- underdense amorphous InGaZnO4 of density 5.24 g/cm³, In atom (bonded to 5 O; 3.70 Å from the defect) at interstitial H (charge -1; as H on metal; nearest metals In at 1.8 Å, Zn at 2.7 Å, Zn at 2.7 Å, Ga at 2.9 Å and Ga at 3.3 Å): HSE06 on r2SCAN geometries (remark: such values missed their lab check, which had only other elements; a learned potential made the glass; usually not the lowest form at this charge) ¹¹⁵In quadrupolar coupling constant C_Q 186 MHz
- In-Ga-Zn oxide (amorphous, 2:1:1 metal atomic ratio), In atom (with a share of the trapped electrons; neighbours O at 2.13, 2.28, 2.32 and 2.37 Å; nearest metal Ga at 2.81 Å; 1.89 Å from the defect) at an O vacancy (charge 0; the missing O was bonded to 2 In and 1 Ga; nearest metals Ga at 1.6 Å, In at 1.9 Å, In at 2.6 Å, Zn at 2.7 Å and Zn at 2.9 Å): HSE06 on r2SCAN geometries (remark: such values missed their lab check, which had only other elements; a learned potential made the glass; the sign means little, as η is near 1) ¹¹⁵In quadrupolar coupling constant C_Q -373 MHz, quadrupolar asymmetry parameter ηQ 0.96
- amorphous-phase In2O3, In atom (bonded to 6 O; 3.43 Å from the defect) at an O vacancy (charge +2; the missing O was bonded to 4 In; nearest metals In at 2.3 Å, In at 2.5 Å, In at 2.5 Å, In at 2.6 Å and In at 3.1 Å): r²SCAN (remark: such values missed their lab check, which had only other elements; a learned potential made the glass) ¹¹⁵In quadrupolar coupling constant C_Q 233 MHz, quadrupolar asymmetry parameter ηQ 0.60
- amorphous In-Ga oxide (In:Ga = 1:1), In atom (bonded to 6 O; 2.91 Å from the defect) at an O vacancy holding two H (charge +2; as one H on metal and a hydroxyl; the missing O was bonded to 1 In and 2 Ga; nearest metals Ga at 1.8 Å, Ga at 1.9 Å, In at 2.4 Å, Ga at 3.4 Å and In at 3.8 Å): HSE06 on r2SCAN geometries (remark: such values missed their lab check, which had only other elements; a learned potential made the glass) ¹¹⁵In quadrupolar coupling constant C_Q 183 MHz
- non-crystalline In-Ga oxide of metal composition In:Ga = 2:1, In atom (with a share of the trapped electrons; neighbours O at 2.14, 2.16, 2.23 and 2.24 Å; nearest metal In at 2.90 Å; 1.81 Å from the defect) at an O vacancy (charge 0; the missing O was bonded to 2 In and 1 Ga; nearest metals In at 1.5 Å, In at 1.8 Å, Ga at 1.9 Å, Ga at 3.5 Å and In at 3.6 Å): r²SCAN (remark: such values missed their lab check, which had only other elements; a learned potential made the glass) ¹¹⁵In quadrupolar coupling constant C_Q 274 MHz, quadrupolar asymmetry parameter ηQ 0.36